Calculated properties

Task: estimate the PET-MAD-S 1.6 (machine-learned potential) result for Sc6AsN5 (P31m) (+0.5% (0001) biaxial strain).
Answer: cell volume per atom 15.8 A^3/atom

Task: estimate the HSE06 hybrid DFT result for Be2Mg5S4Se3 (R3m) (remark: doubtful: it includes the strain energy of another functional's geometry).
Answer: E_form -1.29 eV per atom

Q: What does r²SCAN+rVV10 give for Bi3GaS3Te3 (Pm)?
A: The mh* (harmonic average over directions) is 0.595 m0.

Q: What does r2SCAN meta-GGA give for InCrO2 (C2/m) (+1.5% (010) biaxial strain)?
A: The cell volume per atom is 12.9 A^3/atom.

Q: What does HSE06 hybrid DFT give for Sc2TiN3 (Cmmm)?
A: The computed band gap is 0.00 eV.

Q: What does GFN1-xTB (tight binding) give for PdCu8 (I4/mmm)?
A: The cell volume per atom is 13.9 A^3/atom.

Task: estimate the vdW-DF2 result for LiPS (P2_1/m).
Answer: computed band gap 0.00 eV

Q: What does HSE06 hybrid DFT give for K4NiPdS4 (C2/m)?
A: The computed band gap is 2.33 eV.